formula  case  functional  remark  log10 of the uptake rate on TiN(100) over that on SiO2 (250 °C)
bare TiN(100) surface versus an amorphous SiO2 surface with 4.1 OH per nm²  initial uptake of MoO2Br2 after the inhibitor bis(dimethylamino)dimethylsilane (100 Pa; a full layer wherever it stays), precursor pressure of 10 Pa  transition-state theory on optB88-vdW//r2SCAN+rVV10 (no better than guessing on published processes)  r2SCAN+rVV10 missed its lab check on sticking probabilities; first steps on ideal surfaces, not a film's selectivity; one patch of a glass that a learned potential made; the slab has a lower form; this approach missed its lab check on selectivity  4.8